Simulation summary

| Crystal | Symmetry | Functional | Remark | Enthalpy of formation [eV/atom] |
|---|---|---|---|---|
| Ba2TiTaO6 | P4/mmm | r²SCAN | doubtful: it includes the strain energy of another functional's geometry | -3.36 |